cubic europium titanate; HSEsol; spin moment at the Eu site: 6.80 Bohr magnetons
rocksalt europium telluride; GGA-PBE; spin moment at the Eu site: 6.83 Bohr magnetons; vs experiment: ordered moment 6.94 μB (NaCl type, for Eu, extrapolated to 0 K)
EuIr2Si2 [I4/mmm]; GGA-PBE; spin moment at the Eu site: 6.61 Bohr magnetons
rocksalt europium sulfide; vdW-DF2; spin moment at the Eu site: 6.78 Bohr magnetons
EuZn2P2 (europium zinc phosphide) [P-3m1, No. 164]; B3LYP; spin moment at the Eu site: 6.89 Bohr magnetons